With r2SCAN+rVV10, we obtain for AuCeRbS<sub>3</sub> (Cmcm, orthorhombic) a field gradient Vzz (Rb) of 2.30 ×10²¹ V/m², a field gradient's asymmetry (Rb) of 0.76, a quadrupole coupling size (Rb) of 7.43 MHz, a highest NQR line (Rb) of 4.05 MHz, a field gradient Vzz (Ce) of 8.48 ×10²¹ V/m² and a field gradient's asymmetry (Ce) of 0.14.
With r2SCAN, we obtain for Ba<sub>2</sub>CaH<sub>6</sub>P<sub>4</sub>O<sub>16</sub> (P2<sub>1</sub>/c, monoclinic) an electron mass (along b) of 0.48 m_e, an electron mass (at 3° from [10−1]) of 0.49 m_e and an electron mass (at 25° from the normal to the bc plane) of 0.53 m_e.
With r2SCAN+rVV10, we obtain for InScSr<sub>2</sub>Se<sub>5</sub> (Cmc2<sub>1</sub>, orthorhombic) an energy of formation of -1.81 eV/atom.
Calculations on Al<sub>4</sub>Zn<sub>3</sub>Ba<sub>2</sub>Ge (P-4m2, tetragonal) with r2SCAN yield an energy of formation of -0.30 eV/atom.
With r2SCAN+U, we obtain for V<sub>2</sub>CaO<sub>4</sub> (P2<sub>1</sub>/m, monoclinic) an electron density of states mass of 11 m_e, an effective density of conduction states at 300 K of 9.3e+20 per cm³, a distance to the next conduction band of its spin of 0.00 eV, a hole mass of 4.5 m_e, a hole density of states mass of 7.8 m_e and an effective density of valence states at 300 K of 5.4e+20 per cm³.
Calculations on BaLaI5 (P21/m) with r2SCAN+rVV10 yield a band centre from the valence band top (filled shells, I 5p) of -1.44 eV.
Calculations on AuSe<sub>2</sub>O<sub>5</sub> (C2/c, monoclinic) with HSE06 yield a calculated least direct gap of 1.86 eV and a calculated band gap with spin-orbit coupling of 1.83 eV.
With r2SCAN+rVV10, we obtain for C5H5NICl (P-1) a calculated least direct gap with spin-orbit coupling of 1.59 eV.
With r2SCAN+U+rVV10, we obtain for CrPbTlCl<sub>6</sub> (P312, trigonal) a hole mass (in the ab plane) of 2.2 m_e and a hole mass (along c) of 4.6 m_e.
Calculations on Ga<sub>2</sub>IrMgSr<sub>2</sub> (Ibam, orthorhombic) with r2SCAN yield a volume of 25.1 Å³/atom.
With r2SCAN+U+rVV10, we obtain for RbCuBr2F (P21/m) an electrons per atom (filled shells, Rb 4p) of 6.0, a band centre from the valence band top (filled shells, Rb 4p) of -8.88 eV, an electrons per atom (filled shells, Cu 3d) of 9.3, a band centre from the valence band top (filled shells, Cu 3d) of -3.64 eV, an electrons per atom (filled shells, Br 4p) of 5.5 and a band centre from the valence band top (filled shells, Br 4p) of -1.56 eV.
With r2SCAN, we obtain for InHfTaO6 (P-31c) an electrons per atom (filled shells, Ta 5d) of 2.3, a band centre from the valence band top (filled shells, Ta 5d) of -3.50 eV, an electrons per atom (filled shells, O 2p) of 4.9 and a band centre from the valence band top (filled shells, O 2p) of -2.14 eV.
With r2SCAN, we obtain for Mg2Pd5GaSi2 (P4/mbm) a states at the Fermi level per eV per atom of its element (Pd 4d) of 0.19, a states at the Fermi level per eV per atom of its element (Ga 4s) of 0.064, a states at the Fermi level per eV per atom of its element (Ga 4p) of 0.32 and a states at the Fermi level per eV per atom of its element (Si 3p) of 0.45.
Calculations on RuSc<sub>3</sub>C<sub>4</sub> (Immm, orthorhombic) with r2SCAN yield a unscreened plasma energy of free electrons of 2.96 eV, a least unscreened plasma energy over polarisations of 1.74 eV, a lowest plasmon of 10.85 eV, a sunlight absorbed by an opaque piece of 53 %, a daylight through a 10 nm film of 28 % and a width of hyperbolic range of 0.11 eV.
Calculations on Ce2Np2S7 (Imm2) with r2SCAN yield a sizes of spin moments (with spin-orbit coupling, Ce) of 0.75 μB and a net spin moment (with spin-orbit coupling) of 7.71 μB per formula unit.
Calculations on FeVZr (Imma, orthorhombic) with r2SCAN yield an interband ε2 (0.5 eV) of 44, an interband ε2 (0.75 eV) of 42, an interband ε2 (1 eV) of 35, an interband ε2 (1.25 eV) of 34, an interband ε2 (1.5 eV) of 37 and an interband ε2 (2 eV) of 30.
With r2SCAN, we obtain for Cu<sub>5</sub>Pt<sub>4</sub>Co (P-1, triclinic) a sizes of spin moments (with spin-orbit coupling, Co) of 2.25 μB and a net spin moment (with spin-orbit coupling) of 2.75 μB per formula unit.
Calculations on ZnHg<sub>2</sub>Se<sub>3</sub> (Cc, monoclinic) with r2SCAN+rVV10 yield a shear modulus of 17.1 GPa, a Young's modulus of 46.6 GPa, a Poisson ratio of 0.36, a density of 7.33 g/cm³, a hydrostatic bulk modulus of 57.6 GPa and a universal anisotropy index of 1.2.
Calculations on Bi<sub>3</sub>InAg<sub>4</sub>Sr<sub>2</sub> (P-4m2, tetragonal) with r2SCAN+rVV10 yield an interband ε2 (3 eV) of 15 and an interband ε2 (5 eV) of 5.2.
Calculations on Ag<sub>4</sub>RhLa<sub>5</sub> (P4/mmm, tetragonal) with r2SCAN yield a mean Bader basin volume (La) of 24.1 Å³, a mean Bader basin volume (Rh) of 27.2 Å³ and a mean Bader basin volume (Ag) of 29.8 Å³.
Calculations on Zn<sub>3</sub>Ag<sub>9</sub>La (C2/m, monoclinic) with r2SCAN yield a volume of 18.1 Å³/atom.
Calculations on holmium monosulfide (Fm-3m, cubic) with r2SCAN yield a mean Bader charge (Ho) of 1.66 e and a mean Bader charge (S) of -1.66 e.
With r2SCAN+rVV10, we obtain for C<sub>10</sub>H<sub>8</sub>CoN<sub>14</sub> (C2/c, monoclinic) a field gradient Vzz (Co) of -11.3 ×10²¹ V/m², a field gradient's asymmetry (Co) of 0.97, a quadrupole coupling size (Co) of 115 MHz and a highest NQR line (Co) of 22.1 MHz.
With r2SCAN, we obtain for potassium triniobate (Cmcm, orthorhombic) a gap slope with pressure of 9.3 meV/GPa, a calculated gap slope with log volume of -0.57 eV, a calculated least direct gap slope with log volume of 0.26 eV and a hydrostatic bulk modulus of 60.5 GPa.